Relaxed structures from a DFT study of these cases:
- H2 adsorbed on a full inhibitor layer of butanoic acid (bound by nPrCOOH → C4H7O* + O* + ½ H2; 3.9 per nm²) on bare Mo(110)
- the reaction C4H7O* + H2 → C4H8O + H* at a full inhibitor layer of butanoic acid (bound by nPrCOOH → C4H7O* + O* + ½ H2; 3.9 per nm²) on bare Mo(110)

They can include metastable forms and reference structures, such as a clean host or a free molecule. Learned potentials proposed many of the starting structures, and made any amorphous part.

A slab (C24H42Mo88O12), relaxed in r2SCAN+rVV10 with the first 44 atoms held:
166
Lattice="12.9631 0 0 -6.1003 11.8623 0 0 0 27.5" pbc="T T F"
Mo 6.482 0 6
Mo 9.15 0.539 6
Mo 11.819 1.078 6
Mo 1.525 1.618 6
Mo 4.194 2.157 6
Mo 6.863 2.696 6
Mo 9.532 3.235 6
Mo -0.762 3.774 6
Mo 1.906 4.314 6
Mo 4.575 4.853 6
Mo 7.244 5.392 6
Mo -3.05 5.931 6
Mo -0.381 6.47 6
Mo 2.288 7.01 6
Mo 4.957 7.549 6
Mo 7.625 8.088 6
Mo -2.669 8.627 6
Mo 0 9.166 6
Mo 2.669 9.706 6
Mo 5.338 10.245 6
Mo -4.957 10.784 6
Mo -2.288 11.323 6
Mo 0 0 8.223
Mo 2.669 0.539 8.223
Mo 5.338 1.078 8.223
Mo 8.007 1.618 8.223
Mo 10.676 2.157 8.223
Mo 0.381 2.696 8.223
Mo 3.05 3.235 8.223
Mo 5.719 3.774 8.223
Mo 8.388 4.314 8.223
Mo -1.906 4.853 8.223
Mo 0.763 5.392 8.223
Mo 3.431 5.931 8.223
Mo 6.1 6.47 8.223
Mo 8.769 7.01 8.223
Mo -1.525 7.549 8.223
Mo 1.144 8.088 8.223
Mo 3.813 8.627 8.223
Mo 6.482 9.166 8.223
Mo -3.813 9.706 8.223
Mo -1.144 10.245 8.223
Mo 1.525 10.784 8.223
Mo 4.194 11.323 8.223
Mo 9.111 0.547 10.419
Mo 4.192 2.143 10.376
Mo 9.522 3.261 10.425
Mo -3.031 5.931 10.44
Mo 2.334 6.969 10.406
Mo 2.675 9.649 10.423
Mo 0.378 11.829 10.447
Mo 11.797 1.111 10.481
Mo 1.535 1.621 10.475
Mo 6.845 2.684 10.462
Mo -0.748 3.765 10.471
Mo 1.891 4.306 10.454
Mo 4.594 4.829 10.469
Mo 7.274 5.423 10.491
Mo -0.37 6.488 10.461
Mo 5.002 7.561 10.473
Mo 7.637 8.116 10.487
Mo -2.654 8.621 10.494
Mo -0.01 9.161 10.466
Mo 5.322 10.304 10.456
Mo -4.968 10.79 10.507
Mo -2.284 11.316 10.476
Mo 2.563 0.547 12.605
Mo 5.229 1.101 12.633
Mo 7.985 1.626 12.584
Mo 10.613 2.12 12.626
Mo 5.719 3.781 12.575
Mo -1.901 4.865 12.638
Mo 0.817 5.414 12.609
Mo 3.404 5.959 12.65
Mo 3.837 8.614 12.571
Mo 1.558 10.786 12.607
Mo 3.11 3.196 12.666
Mo 8.364 4.304 12.66
Mo 6.195 6.515 12.691
Mo 8.845 7.097 12.733
Mo -1.51 7.539 12.715
Mo 1.167 8.047 12.677
Mo -3.742 9.705 12.683
Mo 4.114 11.281 12.653
Mo -0.013 0.206 12.762
Mo 0.381 2.808 12.767
Mo 6.425 9.218 12.775
Mo -1.104 10.28 12.775
O 11.286 0.654 13.848
O -1.286 3.303 13.835
O 6.802 4.9 13.819
O 4.676 2.649 13.889
O 2.816 7.503 13.863
O 4.796 9.787 13.877
C 6.918 0.261 14.084
O 9.46 5.462 14.126
C -4.508 11.17 14.144
C 2.338 4.517 14.151
C 7.252 7.895 14.235
O 0.979 4.237 14.31
C -2.383 6.293 14.259
O 8.557 8.367 14.348
C 0.256 8.953 14.311
O 7.175 10.661 14.252
O -0.516 11.761 14.312
O -1.107 8.905 14.397
H 8.078 2.069 14.587
C 7.53 1.19 15.097
H 4.043 5.226 15.235
H 3.077 0.395 15.252
C 2.997 4.952 15.436
H 5.746 6.876 15.374
H 1.99 9.59 15.365
C 6.711 7.377 15.542
C -3.92 11.644 15.45
H 3.13 11.788 15.47
H 6.73 1.711 15.638
C 0.945 9.355 15.589
C -1.99 6.445 15.697
H -0.961 6.799 15.718
H 2.502 5.852 15.823
H 0.956 1.498 15.865
H 9.99 2.245 15.941
H 7.396 6.613 15.935
C 8.585 0.603 16.038
H -1.582 4.356 15.997
H 0.47 10.261 15.981
H -3.535 10.753 15.971
H 3.443 2.952 16.08
H -2.604 7.244 16.14
H 1.137 7.301 16.202
H 5.794 9.221 16.164
C 1.201 0.541 16.343
H -5.835 11.842 16.401
C 2.979 3.849 16.499
C -2.106 5.161 16.52
H 9.808 4.862 16.588
C 6.503 8.495 16.569
C 9.43 1.684 16.695
H 1.937 3.602 16.724
C 0.917 8.266 16.668
H 7.451 9.024 16.708
H 1.977 11.858 16.793
H -0.088 8.196 17.092
H 8.811 2.391 17.254
H 2.943 8.597 17.344
H 10.155 1.248 17.385
H 4.758 4.509 17.545
C 1.769 0.767 17.736
H 2.737 1.272 17.693
C 3.709 4.288 17.76
H 5.069 7.386 17.761
C 1.934 8.553 17.763
C -1.517 5.347 17.911
H -0.452 5.59 17.854
C 6.007 7.933 17.894
H 3.26 5.192 18.18
H 1.734 9.511 18.248
H 1.1 1.379 18.344
H 6.732 7.239 18.327
H -4.184 11.678 18.254
H 3.68 3.513 18.528
H -1.619 4.438 18.507
H -2.013 6.159 18.451
H 1.921 7.78 18.534
H 5.827 8.728 18.621

A slab (C20H36Mo88O11), relaxed in r2SCAN+rVV10 with the first 44 atoms held:
155
Lattice="12.9631 0 0 -6.1003 11.8623 0 0 0 27.5" pbc="T T F"
Mo 6.482 0 6
Mo 9.15 0.539 6
Mo 11.819 1.078 6
Mo 1.525 1.618 6
Mo 4.194 2.157 6
Mo 6.863 2.696 6
Mo 9.532 3.235 6
Mo -0.762 3.774 6
Mo 1.906 4.314 6
Mo 4.575 4.853 6
Mo 7.244 5.392 6
Mo -3.05 5.931 6
Mo -0.381 6.47 6
Mo 2.288 7.01 6
Mo 4.957 7.549 6
Mo 7.625 8.088 6
Mo -2.669 8.627 6
Mo 0 9.166 6
Mo 2.669 9.706 6
Mo 5.338 10.245 6
Mo -4.957 10.784 6
Mo -2.288 11.323 6
Mo 0 0 8.223
Mo 2.669 0.539 8.223
Mo 5.338 1.078 8.223
Mo 8.007 1.618 8.223
Mo 10.676 2.157 8.223
Mo 0.381 2.696 8.223
Mo 3.05 3.235 8.223
Mo 5.719 3.774 8.223
Mo 8.388 4.314 8.223
Mo -1.906 4.853 8.223
Mo 0.763 5.392 8.223
Mo 3.431 5.931 8.223
Mo 6.1 6.47 8.223
Mo 8.769 7.01 8.223
Mo -1.525 7.549 8.223
Mo 1.144 8.088 8.223
Mo 3.813 8.627 8.223
Mo 6.482 9.166 8.223
Mo -3.813 9.706 8.223
Mo -1.144 10.245 8.223
Mo 1.525 10.784 8.223
Mo 4.194 11.323 8.223
Mo 9.116 0.558 10.416
Mo 4.197 2.141 10.384
Mo 9.524 3.262 10.427
Mo -3.039 5.92 10.442
Mo -0.004 9.165 10.433
Mo 2.686 9.659 10.412
Mo 0.383 11.836 10.43
Mo 11.799 1.114 10.48
Mo 1.54 1.622 10.472
Mo 6.847 2.689 10.471
Mo -0.743 3.768 10.482
Mo 1.893 4.31 10.465
Mo 4.581 4.837 10.474
Mo 7.272 5.42 10.5
Mo -0.382 6.486 10.452
Mo 2.297 6.991 10.451
Mo 4.998 7.563 10.477
Mo 7.639 8.118 10.497
Mo -2.673 8.602 10.472
Mo 5.325 10.302 10.456
Mo -4.979 10.794 10.499
Mo -2.283 11.305 10.483
Mo 2.557 0.536 12.603
Mo 5.241 1.089 12.64
Mo 8 1.617 12.584
Mo 10.615 2.121 12.634
Mo 5.717 3.77 12.588
Mo 0.803 5.442 12.618
Mo -1.448 7.52 12.634
Mo 3.842 8.615 12.58
Mo 1.56 10.774 12.553
Mo 4.127 11.274 12.644
Mo 3.125 3.182 12.678
Mo 8.374 4.287 12.677
Mo -1.898 4.865 12.657
Mo 3.435 5.932 12.671
Mo 6.173 6.491 12.696
Mo 1.16 8.101 12.651
Mo -1.144 10.253 12.672
Mo -0.001 0.18 12.752
Mo 0.388 2.807 12.755
Mo 8.845 7.067 12.752
Mo 6.442 9.21 12.771
Mo -3.68 9.679 12.757
O 11.297 0.649 13.839
O -1.274 3.302 13.84
O 6.81 4.886 13.828
O 2.708 7.508 13.812
O 4.684 2.621 13.908
H -2.089 9.164 13.865
O 4.798 9.773 13.872
C 6.913 0.201 14.064
C 2.342 4.529 14.143
O 9.489 5.465 14.171
C -2.405 6.368 14.213
C 7.234 7.883 14.232
C -4.509 11.142 14.156
O 0.986 4.228 14.283
O 7.166 10.65 14.257
O -0.489 11.613 14.267
O 8.543 8.324 14.37
H 8.099 1.927 14.689
C 7.499 1.068 15.142
H 3.065 0.387 15.257
H 3.988 5.343 15.255
H 5.674 6.909 15.334
C 2.957 5.003 15.438
C 6.651 7.376 15.527
C -3.941 11.649 15.459
H 3.043 11.592 15.487
C -2.01 6.712 15.62
H -1.2 7.448 15.583
H 6.694 1.583 15.682
H 0.949 1.527 15.818
H 2.398 5.869 15.816
H -0.749 4.985 15.872
H 7.299 6.59 15.936
H -3.572 10.77 16.01
C 8.479 0.364 16.083
H 3.5 3.022 16.066
H -2.864 7.197 16.111
H 5.83 9.282 16.097
H 9.924 1.963 16.234
C 1.175 0.577 16.318
H 0.231 0.028 16.374
C -1.554 5.484 16.417
C 2.993 3.893 16.493
H -2.38 4.769 16.473
C 6.451 8.504 16.547
H 1.963 3.594 16.71
H 1.806 11.556 16.733
H 7.424 8.96 16.758
C 9.3 1.353 16.895
H 8.659 2.025 17.473
H 9.964 0.837 17.59
H 4.738 4.615 17.556
H 4.826 7.555 17.619
C 1.724 0.825 17.716
H 2.697 1.319 17.679
C 3.698 4.347 17.762
C -1.086 5.868 17.813
H -0.247 6.568 17.766
C 5.811 7.982 17.825
H 3.208 5.224 18.194
H 1.051 1.456 18.301
H 6.42 7.2 18.287
H -4.248 11.745 18.255
H -0.756 4.99 18.371
H -1.883 6.347 18.386
H 3.699 3.56 18.518
H 5.68 8.781 18.557

A slab (C20H36Mo88O11), relaxed in r2SCAN+rVV10 with the first 44 atoms held:
155
Lattice="12.9631 0 0 -6.1003 11.8623 0 0 0 27.5" pbc="T T F"
Mo 6.482 0 6
Mo 9.15 0.539 6
Mo 11.819 1.078 6
Mo 1.525 1.618 6
Mo 4.194 2.157 6
Mo 6.863 2.696 6
Mo 9.532 3.235 6
Mo -0.762 3.774 6
Mo 1.906 4.314 6
Mo 4.575 4.853 6
Mo 7.244 5.392 6
Mo -3.05 5.931 6
Mo -0.381 6.47 6
Mo 2.288 7.01 6
Mo 4.956 7.549 6
Mo 7.625 8.088 6
Mo -2.669 8.627 6
Mo 0 9.166 6
Mo 2.669 9.706 6
Mo 5.338 10.245 6
Mo -4.956 10.784 6
Mo -2.288 11.323 6
Mo 0 0 8.223
Mo 2.669 0.539 8.223
Mo 5.338 1.078 8.223
Mo 8.007 1.618 8.223
Mo 10.676 2.157 8.223
Mo 0.381 2.696 8.223
Mo 3.05 3.235 8.223
Mo 5.719 3.774 8.223
Mo 8.388 4.314 8.223
Mo -1.906 4.853 8.223
Mo 0.763 5.392 8.223
Mo 3.431 5.931 8.223
Mo 6.1 6.47 8.223
Mo 8.769 7.01 8.223
Mo -1.525 7.549 8.223
Mo 1.144 8.088 8.223
Mo 3.813 8.627 8.223
Mo 6.482 9.166 8.223
Mo -3.813 9.706 8.223
Mo -1.144 10.245 8.223
Mo 1.525 10.784 8.223
Mo 4.194 11.323 8.223
Mo 9.114 0.559 10.417
Mo 4.196 2.144 10.385
Mo 9.523 3.262 10.427
Mo -3.038 5.921 10.438
Mo 2.305 6.992 10.449
Mo -0.005 9.164 10.439
Mo 2.688 9.657 10.41
Mo 0.376 11.834 10.437
Mo 11.8 1.114 10.479
Mo 1.542 1.624 10.476
Mo 6.846 2.689 10.472
Mo -0.744 3.763 10.476
Mo 1.895 4.311 10.459
Mo 4.584 4.84 10.475
Mo 7.274 5.422 10.5
Mo -0.383 6.483 10.453
Mo 5 7.563 10.476
Mo 7.634 8.117 10.491
Mo -2.671 8.605 10.472
Mo 5.327 10.304 10.453
Mo -4.966 10.791 10.505
Mo -2.285 11.315 10.472
Mo 1.573 10.799 12.546
Mo 2.564 0.55 12.607
Mo 5.248 1.082 12.642
Mo 8.006 1.632 12.591
Mo 10.616 2.121 12.636
Mo 5.723 3.773 12.589
Mo 0.815 5.424 12.606
Mo -1.448 7.524 12.626
Mo 3.845 8.62 12.575
Mo 4.126 11.278 12.648
Mo -0.006 0.192 12.749
Mo 3.126 3.192 12.676
Mo 8.376 4.295 12.677
Mo -1.903 4.861 12.656
Mo 3.427 5.952 12.67
Mo 6.187 6.506 12.696
Mo 8.88 7.09 12.747
Mo 1.153 8.111 12.674
Mo -3.685 9.702 12.72
Mo -1.163 10.237 12.717
Mo 0.39 2.811 12.759
Mo 6.44 9.213 12.77
O 11.298 0.649 13.845
O -1.274 3.3 13.842
O 6.814 4.902 13.825
O 2.724 7.523 13.824
H -0.43 8.705 13.785
O 4.685 2.622 13.9
O 4.805 9.781 13.873
C 6.899 0.167 14.075
C 2.342 4.537 14.146
O 9.498 5.472 14.154
C -2.389 6.373 14.224
C 7.259 7.899 14.228
O 7.185 10.654 14.244
C -4.498 11.169 14.151
O 0.987 4.233 14.291
O -0.519 11.615 14.28
O 8.566 8.361 14.351
H 8.091 1.899 14.696
C 7.491 1.039 15.147
H 3.056 0.421 15.274
H 3.985 5.361 15.257
C 2.955 5.017 15.44
H 5.72 6.922 15.355
C 6.698 7.391 15.532
H 3.031 11.556 15.485
C -3.95 11.68 15.462
H 6.69 1.554 15.692
C -2.03 6.665 15.654
H -1.222 7.401 15.669
H 0.931 1.555 15.804
H 2.391 5.881 15.815
H -0.766 4.94 15.907
H 7.356 6.606 15.928
H -3.586 10.803 16.02
C 8.473 0.33 16.085
H 3.508 3.041 16.078
H -2.901 7.131 16.135
H 5.878 9.29 16.127
H 9.929 1.92 16.234
H 0.204 0.054 16.341
C 1.148 0.604 16.306
H 10.538 4.685 16.406
C -1.606 5.41 16.425
C 2.993 3.91 16.498
C 6.517 8.516 16.558
H 1.964 3.605 16.711
H 7.492 8.979 16.743
H 1.799 11.525 16.736
C 9.304 1.313 16.896
H 8.672 1.986 17.48
H 9.967 0.788 17.585
H 4.723 4.658 17.566
C 1.669 0.848 17.715
H 2.643 1.342 17.699
H 4.932 7.552 17.676
C 3.687 4.376 17.769
C -1.223 5.741 17.86
H -0.391 6.449 17.891
C 5.919 7.987 17.853
H 3.184 5.246 18.198
H 0.984 1.476 18.287
H 6.548 7.211 18.296
H -4.314 11.766 18.254
H -0.916 4.844 18.401
H -2.059 6.189 18.403
H 3.697 3.59 18.528
H 5.803 8.785 18.589
